Calculated properties

MoSeTe (space group R3m) / PET-OMAD-S+D3(BJ) (machine-learned potential) / GH: 51.88 GPa / Young's modulus (Voigt–Reuss–Hill average): 130.2 GPa / C11: 213.0 GPa / C12: 25.39 GPa / C13: 38.90 GPa / C33: 168.3 GPa
Si6Sn3Ge2C (space group P3) / DFT-r2SCAN / GH: 56.32 GPa / Young's modulus (Voigt–Reuss–Hill average): 137.6 GPa / highest Γ-point phonon frequency of the simulation cell: 647.5 cm^-1 / ΔH_mix relative to Si2SnGe (P31m) and Si2SnC (P31m): 31.90 meV atom⁻¹ / ν_VRH: 0.221 / polycrystalline P-wave velocity: 6.004 km s⁻¹